DFT results

Ti2S3Se, sheet, -1% uniaxial strain along a shortest lattice vector; PBE (remark: doubtful); IP 6.29 eV